Computed values

SnCSi6 (P-42m, no. 111) | PBE (remark: doubtful: it includes the strain energy of another functional's geometry) | E_mix (ref. SnSi3 and CSi3, both P-4m2): 124.5 meV per atom